Computed values

| Compound | Space group | System | Theory | Result |
|---|---|---|---|---|
| beta-ReCl4 | P2/c | - | r2SCAN+rVV10 | square root of the per-axis mean-square displacement (MSD) of Re at 0 K 0.034 angstrom; square root of the per-axis mean-square displacement (MSD) of Cl at 0 K 0.059 angstrom |
| tetragonal SnIn2Te4 | I-4 | - | r²SCAN | powder d_eff 255 pm/V; max. d_SHG (all polarizations parallel) 349 pm/V; nonlinear optical Miller delta δ_M 0.119 pm/V |
| monoclinic RhSi | P2_1/c | - | r²SCAN | square root of the per-axis mean-square displacement (MSD) of Rh at 0 K 0.032 angstrom; square root of the per-axis mean-square displacement (MSD) of Si at 0 K 0.047 angstrom |
| orthorhombic ordered Hg0.25Zn0.75Se | Pmn2_1 | evaluated at temperature T = 300 K | r2SCAN+rVV10 | cubic-to-harmonic force ratio in percent at classical thermal displacements 23; percent 4-phonon contribution to τ⁻¹ of heat-carrying phonons 19; off-diagonal contribution to lattice thermal conductivity in percent 6 |